First-principles data

compound; symmetry; system; theory; remark; result; experimental value
Ga3Al3As5Sb; No. 156; -2% (0001) biaxial strain; GFN1-xTB (tight binding); -; cell volume per atom 23 Å³ per atom; -
Sr2RuSnO6; I4/m; +1.5% uniaxial strain along [110], other dimensions held; GGA-PBE; not the ground state; calculated band-gap energy 0.0 eV; -
Cu3TaTe3Se; R3m; -1.2% biaxial strain in the (10-10) plane; PET-OMat-S+D3(BJ) (machine-learned potential); -; cell volume per atom 23 Å³ per atom; -
CaGa2P2; No. 194; +0.8% (0001) biaxial strain; GGA-PBE; -; "lattice parameter along the a axis 3.900 angstrom; lattice parameter c 16.47 angstrom; calculated density 3.697 g cm⁻³; mean distance to the closest neighbouring atom 2.556 angstrom; d_min(Ca–first shell) 2.937 angstrom; maximum first-shell Ca–neighbour separation r_max 2.937 angstrom"; unstrained CaGa2P2 (hexagonal, P63/mmc): a = 3.824, c = 16.393 Å (single crystal, 200 K), density = 3.853 g/cm³ (single crystal, 200 K, X-ray density)
Al2NP; P3m1; -; r²SCAN; -; N(E) within ~0.4 eV of EF 0.136 states/eV per atom; -
BaSr2Sn3O9; No. 123; -; r²SCAN; -; "lattice parameter along the a axis 4.090 angstrom; lattice parameter c 12.27 angstrom; calculated density 6.577 g cm⁻³; mean distance to the closest neighbouring atom 2.207 angstrom; d_min(Sr–first shell) 2.864 angstrom; maximum first-shell Sr–neighbour separation r_max 2.892 angstrom"; -
CaTiAsBr; Pmm2; -; HSE06; -; calculated band-gap energy 0.0 eV; -
HfTiFe2H2; No. 38; +1.6% (001) biaxial strain; GGA-PBE; doubtful; maximum local spin moment 0.124 Bohr magnetons; -